Computed values

Within LAK on r2SCAN geometries, a Zn atom (neighbours O at 1.86, 1.88 and 1.91 Å; nearest metal Ga at 3.06 Å; 4.64 Å from the defect) at an O vacancy holding two H (charge +1; as H2; the missing O was bonded to 1 Ga and 2 Zn; nearest metals Ga at 1.8 Å, Zn at 2.6 Å, Zn at 2.8 Å, In at 3.1 Å and Ga at 3.7 Å) in a-InGaZnO4 at a low density of 4.75 g/cm³ (remark: not checked against measurements; a learned potential made the glass; the structure isn't a minimum in HSE06; the isotropic part lacks core polarization; this form is never the stable one in HSE06) is found to have an isotropic ⁶⁷Zn hyperfine coupling of 18.3 MHz, a principal ⁶⁷Zn hyperfine value (smallest in size) of 17.4 MHz, a principal ⁶⁷Zn hyperfine value (middle in size) of 18.1 MHz and a principal ⁶⁷Zn hyperfine value (largest in size) of 19.5 MHz.

Within LAK on r2SCAN geometries, a Zn atom (neighbours O at 1.93, 1.94 and 2.04 Å; nearest metal Zn at 2.71 Å; 1.97 Å from the defect) at an O vacancy (charge +1; the missing O was bonded to 4 Zn; nearest metals Zn at 1.8 Å, Zn at 2.0 Å, Zn at 2.2 Å, Zn at 2.7 Å and Zn at 3.6 Å) in a-Ga-Zn-O (cation ratio Ga:Zn = 1:5) (remark: not checked against measurements; a learned potential made the glass; the isotropic part lacks core polarization; this form is never the stable one in HSE06) is found to have an isotropic ⁶⁷Zn hyperfine coupling of 177 MHz, a principal ⁶⁷Zn hyperfine value (smallest in size) of 165 MHz, a principal ⁶⁷Zn hyperfine value (middle in size) of 168 MHz and a principal ⁶⁷Zn hyperfine value (largest in size) of 197 MHz.

Within LAK on r2SCAN geometries, a Zn atom (neighbours O at 1.94, 1.95, 2.01 and 2.09 Å; nearest metal Zn at 2.85 Å; 4.9 Å from the defect) at an O vacancy (charge +1; the missing O was bonded to 1 Ga and 2 Zn; nearest metals Ga at 1.9 Å, Zn at 2.2 Å, Zn at 2.3 Å, Zn at 3.3 Å and Zn at 3.4 Å) in a-Ga-Zn-O (cation ratio Ga:Zn = 1:2) (remark: not checked against measurements; a learned potential made the glass; the isotropic part lacks core polarization; this form is never the stable one in HSE06) is found to have an isotropic ⁶⁷Zn hyperfine coupling of 15.0 MHz, a principal ⁶⁷Zn hyperfine value (smallest in size) of 14.0 MHz, a principal ⁶⁷Zn hyperfine value (middle in size) of 14.4 MHz and a principal ⁶⁷Zn hyperfine value (largest in size) of 16.7 MHz.

A Zn atom (neighbours O at 1.98, 2.00, 2.03 and 2.10 Å; nearest metal Ga at 3.19 Å; 2.49 Å from the defect) at interstitial H (charge 0; as H on metal; nearest metals Zn at 1.7 Å, In at 2.3 Å, Zn at 2.5 Å, Ga at 2.6 Å and Ga at 3.2 Å) in amorphous indium gallium zinc oxide with an atomic ratio of In:Ga:Zn = 1:3:6 was studied in LAK on r2SCAN geometries (remark: a learned potential made the glass; the structure isn't a minimum in HSE06; the isotropic part lacks core polarization; this form is never the stable one in HSE06), where its isotropic ⁶⁷Zn hyperfine coupling equals -7.6 MHz, its principal ⁶⁷Zn hyperfine value (smallest in size) equals -7.1 MHz, its principal ⁶⁷Zn hyperfine value (middle in size) equals -7.8 MHz and its principal ⁶⁷Zn hyperfine value (largest in size) equals -7.9 MHz.

Within r2SCAN, a Zn atom (neighbours O at 1.88, 1.94 and 1.94 Å; nearest metal Ga at 2.80 Å; 2.35 Å from the defect) at an O vacancy holding one H (charge 0; as H on metal; the missing O was bonded to 1 Ga and 3 Zn; nearest metals Zn at 1.7 Å, Zn at 2.0 Å, Ga at 2.2 Å, Zn at 2.3 Å and Ga at 3.3 Å) in a-Ga-Zn-O (cation ratio Ga:Zn = 1:1) (remark: not checked against measurements; a learned potential made the glass; the isotropic part lacks core polarization; this form is never the stable one in HSE06) is found to have an isotropic ⁶⁷Zn hyperfine coupling of 39.0 MHz, a principal ⁶⁷Zn hyperfine value (smallest in size) of 30.0 MHz, a principal ⁶⁷Zn hyperfine value (middle in size) of 37.6 MHz and a principal ⁶⁷Zn hyperfine value (largest in size) of 49.2 MHz.

A Zn atom (neighbours O at 1.87, 1.89 and 2.09 Å; nearest metal Ga at 2.97 Å; 2.06 Å from the defect) at an O vacancy (charge +1; the missing O was bonded to 1 In, 1 Ga and 2 Zn; nearest metals Ga at 1.7 Å, Zn at 2.1 Å, Zn at 2.2 Å, In at 2.4 Å and Zn at 3.5 Å) in amorphous indium gallium zinc oxide with an atomic ratio of In:Ga:Zn = 4:2:3 was studied in r2SCAN (remark: not checked against measurements; a learned potential made the glass; the isotropic part lacks core polarization; this form is never the stable one in HSE06), where its isotropic ⁶⁷Zn hyperfine coupling equals 17.3 MHz, its principal ⁶⁷Zn hyperfine value (smallest in size) equals 10.1 MHz, its principal ⁶⁷Zn hyperfine value (middle in size) equals 16.3 MHz and its principal ⁶⁷Zn hyperfine value (largest in size) equals 25.6 MHz.

A Zn atom (neighbours O at 2.03, 2.06, 2.08, 2.14 and 2.48 Å; nearest metal Zn at 2.93 Å; 2.38 Å from the defect) at interstitial H (charge 0; as H on metal; nearest metals Zn at 1.8 Å, Zn at 2.4 Å, Zn at 2.4 Å, Zn at 2.7 Å and Zn at 3.1 Å) in amorphous indium gallium zinc oxide with an atomic ratio of In:Ga:Zn = 1:1:2 was studied in HSE06 on r2SCAN geometries (remark: a learned potential made the glass; the isotropic part lacks core polarization; this form is never the stable one in HSE06), where its isotropic ⁶⁷Zn hyperfine coupling equals -11.5 MHz, its principal ⁶⁷Zn hyperfine value (smallest in size) equals -10.0 MHz, its principal ⁶⁷Zn hyperfine value (middle in size) equals -12.0 MHz and its principal ⁶⁷Zn hyperfine value (largest in size) equals -12.5 MHz.

Within LAK on r2SCAN geometries, a Zn atom (neighbours O at 1.93, 1.94, 2.11 and 2.17 Å; H at 2.05 Å; nearest metal Zn at 2.87 Å; 2.05 Å from the defect) at interstitial H (charge 0; as H on metal; nearest metals Zn at 1.7 Å, Zn at 1.8 Å, Zn at 2.1 Å, Zn at 3.5 Å and Ga at 3.5 Å) in amorphous In-Ga-Zn oxide (In:Ga:Zn = 2:1:3) (remark: a learned potential made the glass; the structure isn't a minimum in HSE06; the isotropic part lacks core polarization; this form is never the stable one in HSE06) is found to have an isotropic ⁶⁷Zn hyperfine coupling of -10.2 MHz, a principal ⁶⁷Zn hyperfine value (smallest in size) of -5.0 MHz, a principal ⁶⁷Zn hyperfine value (middle in size) of -12.1 MHz and a principal ⁶⁷Zn hyperfine value (largest in size) of -13.4 MHz.

A Zn atom (neighbours O at 1.91, 1.99, 2.19, 2.22 and 2.39 Å; H at 2.02 Å; nearest metal Ga at 2.83 Å; 2.02 Å from the defect) at interstitial H (charge 0; as H on metal; nearest metals Zn at 1.7 Å, Zn at 2.0 Å, Zn at 3.0 Å, Zn at 3.2 Å and In at 3.3 Å) in amorphous indium gallium zinc oxide with an atomic ratio of In:Ga:Zn = 1:1:4 was studied in LAK on r2SCAN geometries (remark: a learned potential made the glass; the structure isn't a minimum in HSE06; the isotropic part lacks core polarization; this form is never the stable one in HSE06), where its isotropic ⁶⁷Zn hyperfine coupling equals -31.0 MHz, its principal ⁶⁷Zn hyperfine value (smallest in size) equals -24.6 MHz, its principal ⁶⁷Zn hyperfine value (middle in size) equals -29.7 MHz and its principal ⁶⁷Zn hyperfine value (largest in size) equals -38.7 MHz.